Computed values

a-HfO2 (6.7 OH/nm²), surface Hf atom (bonded to 6 O, and to O of the adsorbate; 3.2 Å below the adsorbate-free surface's top heavy atom) beside intact adsorbed SiMe3(OEt), coverage 0.84 per nm²
functional: r²SCAN ΔSCF on r²SCAN+rVV10 geometries
remark: its lab check passed, but had no case like this; one small patch, and a learned potential made the glass; less sure for a transition metal in a compound
core-level Hf 4f7/2 binding-energy shift (relative to the substrate's own line): 0.33 eV
initial-state part of the Hf 4f7/2 shift (relative to the substrate's own line): 0.26 eV
final-state (screening) part of the Hf 4f7/2 shift (relative to the substrate's own line): 0.07 eV